Calculated properties

PdNiGe2 [Pmn21], (100) surface, 7.1 Å film / DFT (PBEsol) / work function Φ 4.58 eV
Na2LiGaAs2 [Cmce], (110) surface, 13.9 Å film / DFT-LDA / IP 4.13 eV
Hf3ReS8 [P-6m2], substitutional antimony on the hafnium site (Sb_Hf) (site 1 of 2), 1 in 9 / PBE+D3(BJ) / lattice parameter along the a axis 3.439 angstrom / c lattice constant 23.91 angstrom / mean distance between the dopant and its 6 nearest neighbours 2.670 angstrom / change in average atomic volume 0.574 %
tetragonal BaNi2P4, neutral nickel vacancy (V_Ni), 28-atom cell, from the pure elements / DFT (PBEsol) / defect formation enthalpy ΔHf 1.72 eV
SrCdSbF [P4/nmm], (100) slab, 6.6 Å film / HSE06@PBE / EA 2.79 eV
Nb2Mn [P-3m1], (0001) surface, 8.5 Å film / DFT (PBE) (remark: doubtful) / ⟨dNN⟩ 2.630 angstrom / geometric slab thickness excluding atomic radii 7.086 angstrom / smallest interatomic separation 2.591 angstrom
hexagonal Laves phase zirconium dialuminide / DFT (PBEsol) / volume per atom 17.4 A^3/atom
ZrAsBr [P3m1], ultrathin sheet, 3 layers / HSEsol / computed smallest valence-to-conduction band gap at the same k-point 0.707 eV
BaAl2B2O7 [R32] / DFT (PBE) / volume per atom 15.2 A^3/atom
CsLaAsCl [R3m], substitutional selenium on the chlorine site (Se_Cl), 1 in 7 / DFT (PBE) (remark: doubtful: the moment doesn't fit the electron count, so bands are partly filled on this k-mesh) / computed widest band gap in the vicinity of the Fermi level 1.548 eV / computed E_LUMO − E_HOMO 0.000 eV
Ta2NbAl9 [C2/m], (100) slab, 20.4 Å film / DFT-LDA / ⟨dNN⟩ 2.663 angstrom / geometric slab thickness excluding atomic radii 18.63 angstrom / smallest interatomic separation 2.591 angstrom
CaAg [Cmcm], neutral calcium vacancy (V_Ca), 24-atom cell / r2SCAN+D3(BJ) / average DOS within approximately ±0.4 eV of the Fermi level 0.497 states/eV per atom